Computed values

When ordered In0.5Al0.5P0.5Sb0.5 in Pmc2_1, No. 26 is calculated with HSE, the formation enthalpy is -0.36 eV/atom.
When KBeBr3 in Cmc2_1, No. 36 is calculated with HSE, the formation enthalpy is -1.51 eV/atom.
When Ta6Ni3Pt in Amm2, No. 38 is calculated with GGA-PBEsol (remark: doubtful: it relaxed to a cell whose proportions differ from the given one's by over 8%), the formation enthalpy is -0.25 eV/atom.
We ran r²SCAN on Sn2OF2 in C2/m, No. 12 (remark: doubtful: it includes the strain energy of another functional's geometry) and found that its formation enthalpy is -2.01 eV/atom.
When MgPb3Sn2Te6 in P3m1, No. 156 is calculated with GGA-PBEsol, the formation enthalpy is -0.41 eV/atom.
We ran PET-MAD-S 1.6 (machine-learned potential) on MgTlInZnF6 in F-43m and found that its formation enthalpy is -2.68 eV/atom.
When Zr2SnS5Se in P3m1, No. 156 is calculated with SevenNet-0+D3(BJ) (machine-learned potential), the formation enthalpy is -1.20 eV/atom.
We ran r²SCAN on BaPdP in P6_3/mmc, No. 194 and found that its formation enthalpy is -1.08 eV/atom.
When ordered Sr0.5Ca0.5CuSi in P4mm, No. 99 is calculated with GGA-PBEsol, the formation enthalpy is -0.39 eV/atom.
We ran BEEF-vdW on Pd3RhCo6 in Amm2, No. 38 (remark: doubtful: it includes the strain energy of another functional's geometry) and found that its formation enthalpy is 0.08 eV/atom.
We ran WC on K2CrH5 in P4/mmm, No. 123 (remark: doubtful: it includes the strain energy of another functional's geometry) and found that its formation enthalpy is -0.24 eV/atom.
When Zr3C2P in P6_3/mmc, No. 194 is calculated with N12, the formation enthalpy is -1.07 eV/atom.
We ran r2SCAN+rVV10 on Zr3CdC in Pm-3m, No. 221 and found that its formation enthalpy is -0.56 eV/atom.
We ran WC on RuAuF6 in R-3, No. 148 (remark: not the ground state; doubtful: it includes the strain energy of another functional's geometry) and found that its formation enthalpy is -1.36 eV/atom.
We ran GGA-PBEsol on TaNbCN in Pmm2, No. 25 and found that its formation enthalpy is -0.81 eV/atom.
When Zn2OS in I-42d, No. 122 is calculated with PBEsol+D3(BJ) (remark: doubtful: it includes the strain energy of another functional's geometry), the formation enthalpy is -1.10 eV/atom.
We ran SCAN+rVV10 on Pd5Sn in R32, No. 155 and found that its formation enthalpy is -0.34 eV/atom.
We ran PBEsol+D3(BJ) on Ba2TlO3Br in P4/nmm, No. 129 (remark: doubtful: it includes the strain energy of another functional's geometry) and found that its formation enthalpy is -2.21 eV/atom.
We ran LDA on ordered W0.5Mo0.5Si0.5Ge1.5 in Cm, No. 8 and found that its formation enthalpy is -0.22 eV/atom.
When galena (PbS) is calculated with r2SCAN+rVV10, the formation enthalpy is -0.74 eV/atom. As measured, it has a formation enthalpy of -23.5 kcal/mol, or -0.51 eV/atom (298 K).
When V5Ge in Cmmm, No. 65 is calculated with PET-MAD-S 1.6 (machine-learned potential), the formation enthalpy is -0.22 eV/atom.
When InGa2Si in Pmmm, No. 47 is calculated with optB88-vdW (remark: doubtful: it includes the strain energy of another functional's geometry), the formation enthalpy is 0.25 eV/atom.
When Li2SiF6 in P-31m, No. 162 is calculated with GGA-PBEsol, the formation enthalpy is -3.13 eV/atom. As measured, Li2SiF6 (P321) has a formation enthalpy of -688.1 kcal/mol, or -3.315 eV/atom (298 K).
When CdInAlSe3Te in P1, No. 1 is calculated with GGA-PBEsol, the formation enthalpy is -0.58 eV/atom.